Computed values

GGA-PBEsol gives HfZr3Ni2Ge2Si2 [Cm] a ΔE_f of -0.93 eV per atom.

r²SCAN gives Zn3Ti3N [Fd-3m, No. 227] a ΔE_f of -0.81 eV per atom.

GGA-PBEsol gives GaInNi6N [F-43m, No. 216] a ΔE_f of -0.23 eV per atom.

LDA gives an isolated sheet of Nb5Se2 [I4/mmm, No. 139] (layer number N = 1) (remark: doubtful: it includes the strain energy of another functional's geometry) a ΔE_f of -0.43 eV per atom.

SevenNet-0 (machine-learned potential) gives SnGe2C3Si2 [P1] a ΔE_f of 0.33 eV per atom.

rev-vdW-DF2 predicts that BiSbS4 [Cm] has a ΔE_f of -0.38 eV per atom.

r²SCAN predicts that Cu2CaSi [P63/mmc, No. 194] has a ΔE_f of -0.34 eV per atom.

PET-OMAD-S (machine-learned potential) predicts that PbSnSe2 [Cmmm] has a ΔE_f of -0.48 eV per atom.